Computed values

ZrNiP [P63/mmc] by r²SCAN → elastic constant (C11) 362 GPa, elastic constant (C12) 167 GPa, elastic constant (C13) 97.7 GPa, elastic constant (C33) 265 GPa, elastic constant (C44) 107 GPa